Simulation summary

When a Ge monovacancy near the interface between SiO2 and Ge(001) (3.4 Å into Ge from interface 1, 4-fold Ge-coordinated site) is calculated with HSE06 (remark: one site in one model; one charge is only metastable; a nearby site is lower; a lower state of another sort isn't counted; not converged with the cell's size; this method missed its lab check), the Fermi energy relative to the Ge VBM at which charge states +1 and 0 are equally stable is -0.23 eV, the energy from the +1/0 defect level up to the conduction band minimum of germanium is 0.90 eV, the +1/0 trap level above the valence band edge of amorphous SiO2 is 3.16 eV, the trap depth below the conduction band of amorphous SiO2, +1/0 transition is 4.31 eV, the Fermi energy relative to the Ge VBM at which charge states 0 and -1 are equally stable is -0.07 eV and the energy from the 0/-1 defect level up to the conduction band minimum of germanium is 0.73 eV. When a Ge monovacancy near the interface between HfO2 and Ge(001) (Ge region, 1.8 Å from its upper (001) boundary with HfO2 (interface no. 1), 4 Ge in the site's first coordination shell) is calculated with HISS (remark: one site in one model; one charge is only metastable; the defect moves or rebonds away from this site; includes a wider rearrangement of the stack; not converged with the cell's size; the same calculation in HSE06 missed its lab check), the Fermi energy relative to the Ge VBM at which charge states +2 and +1 are equally stable is 1.41 eV and the Fermi energy relative to the Ge VBM at which charge states +2 and -2 are equally stable is 1.17 eV. When H_i close to the Ge(001)–GeO2 boundary (bonded to 1 O (charge +1) or 1 Ge (charge -1), 2.5 Å into Ge from interface 2) is calculated with HSE06 (remark: one site in one model; a metastable level; includes a wider rearrangement of the stack; not converged with the cell's size; its depth differs with its charge; this method missed its lab check), the Fermi energy relative to the Ge VBM at which charge states +1 and 0 are equally stable is 0.52 eV, the energy from the +1/0 defect level up to the conduction band minimum of germanium is 0.15 eV, the +1/0 trap level above the valence band edge of amorphous GeO2 is 3.69 eV and the trap depth below the conduction band of amorphous GeO2, +1/0 transition is 1.49 eV. When a complex of chlorine with a Ge dangling bond (back-bonded to 2 Ge + 1 O) in the near-interface region of Al2O3 on Ge(001) (depth 0.2 Å in the Ge, lower (001) face against Al2O3, interface 2) is calculated with HISS (remark: one site in one model; one charge is only metastable; a lower structure may be missing; the same calculation in HSE06 missed its lab check), the Fermi energy relative to the Ge VBM at which charge states 0 and -1 are equally stable is 1.21 eV, the Fermi energy relative to the Ge VBM at which charge states 0 and -2 are equally stable is 1.09 eV and the Fermi energy relative to the Ge VBM at which charge states -1 and -2 are equally stable is 0.97 eV.